Calculated properties

| Formula | Space group | Case | Functional | Remark | Result |
|---|---|---|---|---|---|
| C | Fd-3m | Au on C's site, charge 0, spin 3/2, about Td symmetry, nucleus: C with 4 C at 1.54 to 1.56 Å, 2.96 Å from the atom with the most spin, mean of 12 alike | PBEsol on HSE06 geometries | - | carbon-13 contact hyperfine coupling 3.49 MHz; ¹³C anisotropic hyperfine parameter b (A∥ = a + 2b) -0.38 MHz; integrated spin magnetization in the atom's Voronoi volume 0.016 electrons |
| 4H-CSi | - | silicon–oxygen defect pair (Si_C–O_i), 4H polytype, charge -1, spin 1/2, on the hexagonal site of C, about Cs symmetry, nucleus: C with 4 Si at 1.86 to 1.89 Å, 3.28 Å from the atom with the most spin | HSE06 hybrid DFT | this charge is never the stable one | carbon-13 contact hyperfine coupling 29.6 MHz; ¹³C anisotropic hyperfine parameter b (A∥ = a + 2b) 4.69 MHz; integrated spin magnetization in the atom's Voronoi volume 0.048 electrons; site-projected net spin of s character (PAW sphere) 0.005 electrons; site-projected net spin of p character (PAW sphere) 0.024 electrons |
| alpha-Al2O3 | - | carbon–zinc defect pair (C_O–Zn_Al), charge 0, spin 1/2, about C1 symmetry, nucleus: C with 1 O at 1.57 Å and 3 Al at 1.94 to 2.04 Å, part of the defect and with the most spin | HSE06 hybrid DFT | this charge is never the stable one | carbon-13 contact hyperfine coupling 65.6 MHz; ¹³C anisotropic hyperfine parameter b (A∥ = a + 2b) 71.2 MHz; integrated spin magnetization in the atom's Voronoi volume 0.685 electrons; site-projected net spin of s character (PAW sphere) 0.022 electrons; site-projected net spin of p character (PAW sphere) 0.381 electrons |
| zinc blende BN | - | carbon–carbon defect pair (C_B–C_B), charge +1, spin 1/2, about Cs symmetry, nucleus: C with 3 N at 1.45 Å, part of the defect and with the most spin | HSE06 hybrid DFT | - | carbon-13 contact hyperfine coupling 220 MHz; ¹³C anisotropic hyperfine parameter b (A∥ = a + 2b) 78.3 MHz; integrated spin magnetization in the atom's Voronoi volume 0.609 electrons; site-projected net spin of s character (PAW sphere) 0.043 electrons; site-projected net spin of p character (PAW sphere) 0.410 electrons |